Calculated properties

r2SCAN run on Zr₆AuSn₂ (P6̄2m) finished: elastic constant (C11) = 195 GPa, elastic constant (C12) = 78.4 GPa, elastic constant (C13) = 93.6 GPa, elastic constant (C33) = 139 GPa, elastic constant (C44) = 71.2 GPa
r2SCAN run on Ti4AgAu (P4/mmm) finished: elastic constant (C11) = 217 GPa, elastic constant (C12) = 56.3 GPa, elastic constant (C13) = 122 GPa, elastic constant (C33) = 163 GPa, elastic constant (C44) = 91.4 GPa, elastic constant (C66) = 39.5 GPa